Formula	Symmetry	System	experiment	Functional	Remark	Result
CdSbAs	No. 156	-	-	DFT (PBEsol)	-	D_calc 7.099 g/cm^3; average nearest-neighbor distance 2.815 angstrom; length of lattice vector a 3.936 angstrom; lattice constant c 5.388 angstrom; mean bond length between the Cd site and its 6 nearest neighbours 2.952 angstrom
TaNbN2	Pmma	-	-	HSE06 hybrid DFT	-	cell volume per atom 10.5 Å³/atom
Zr2IrCo3	R-3m	-	-	PET-OMat-S (machine-learned potential)	-	elastic constant C44 86.78 GPa; Poisson's ratio from the Hill-averaged bulk and shear moduli 0.301; polycrystalline longitudinal sound velocity 5.261 km s⁻¹; aggregate shear-wave velocity VS 2.808 km s⁻¹; θD^el 382.5 K
HfTiRh6	No. 123	under biaxial strain of +1.2% in the (001) plane	-	r2SCAN+SOC	-	calculated energy band gap 0.00 eV
Ti4Mo5Al	No. 123	-	-	PET-OMat-S (machine-learned potential)	without LO-TO splitting	ω_max(Γ) 347 cm^-1
manganese diselenide	No. 166	at the lattice parameters of MnS2	unstrained MnSe2 (cubic, Pa-3): ordered moment 5 μB (for Mn, 4.2 K)	HSE06 hybrid DFT	-	maximum spin magnetic moment on a single atom 3.507 μ_B
Fe3Se3S	R-3m	-	-	r2SCAN meta-GGA	-	D_calc 5.369 g/cm^3; average nearest-neighbor distance 2.370 angstrom; length of lattice vector a 7.234 angstrom; lattice constant c 17.87 angstrom; mean distance between the Fe site and its first-shell neighbors 2.458 angstrom
bcc strontium	-	under biaxial strain of +1.5% in the (111) plane	-	DFT (PBEsol)	-	density of states within about 0.2 eV of the Fermi energy 1.222 states/eV per atom; average vF 2.723 10⁵ m/s; ΔE vs. the undeformed cell 1.446 meV atom⁻¹; average in-plane stress (tensile positive) 0.514 GPa
Al3Mo2Cu	No. 123	under biaxial strain of +2% in the (001) plane	-	DFT-LDA	-	density of states within about 0.2 eV of the Fermi energy 0.562 states/eV per atom
CsHfSb	P4/nmm	-	-	SevenNet-l3i5 (machine-learned potential)	-	elastic constant C11 23.01 GPa; elastic constant C12 14.47 GPa; elastic constant C13 -0.56 GPa; elastic constant C33 -0.94 GPa; elastic constant C44 -0.14 GPa
C4Cl3CoO4Si	No. 146	uniaxial [11-20] strain of -0.75%	-	CHGNet 0.3.0+D3(BJ) (machine-learned potential)	-	cell volume per atom 18.8 Å³/atom
YbCo2Ga2	No. 139	under biaxial strain of -3% in the (001) plane	-	r2SCAN+rVV10	-	ΔE vs. the undeformed cell 10.24 meV atom⁻¹; average in-plane stress (tensile positive) -3.431 GPa
neptunium disilicide	No. 15	uniaxial [010] strain of +2.4%	-	DFT-LDA	-	net magnetic moment μ 0.00 Bohr magnetons per atom
NiBiNO	No. 129	at 12 gigapascals	-	DFT (PBEsol)	-	cell volume per atom 12.0 Å³/atom
Ba2BiTaO6	R-3	at 3 GPa	-	CHGNet 0.3.0 (machine-learned potential)	-	cell volume per atom 15.9 Å³/atom
HfMoSi2C4	No. 156	-	-	DFT (PBEsol)	without LO-TO splitting	ω_max(Γ) 796 cm^-1
PbMg2Cl6	P-31m	+2.25% shear strain between [1-100] and [11-20]	-	PET-OMAD-S (machine-learned potential)	-	ΔE vs. the undeformed cell 0.593 meV atom⁻¹; shear component of the stress tensor 0.341 GPa
BaMnNiP2	No. 119	+4.5% [001]/[100] shear strain	-	PET-OMAD-S (machine-learned potential)	-	ΔE vs. the undeformed cell 4.627 meV atom⁻¹; shear component of the stress tensor 1.876 GPa
SrB2PbO6	No. 148	-	-	r2SCAN+D3(BJ)	-	hole conductivity effective mass (directional harmonic mean) 2.410 m_0
Ni3Pt	No. 194	-	-	DFT-LDA	-	density of states within about 0.2 eV of the Fermi energy 1.808 states/eV per atom; DOS spin polarization near EF -68.39 %; maximum spin magnetic moment on a single atom 0.665 μ_B; orbital magnetic moment μL of the most magnetic species 0.009 μ_B
LuCu5	No. 191	-	-	WC	-	density of states within about 0.2 eV of the Fermi energy 0.507 states/eV per atom
delafossite silver aluminium oxide	No. 166	uniaxial [11-20] strain of -1.5%	-	HLE16	doubtful	hole conductivity effective mass (directional harmonic mean) 1.780 m_0
tetragonal triuranium silicide	-	under biaxial strain of +1.6% in the (100) plane	-	DFT (PBEsol)	-	density of states within about 0.2 eV of the Fermi energy 2.205 states/eV per atom; ΔE vs. the undeformed cell 9.615 meV atom⁻¹; average in-plane stress (tensile positive) 4.953 GPa
Li2ZnBr2I2	No. 1	uniaxial [010] strain of +1%	-	r2SCANh	-	calculated direct band gap 4.614 eV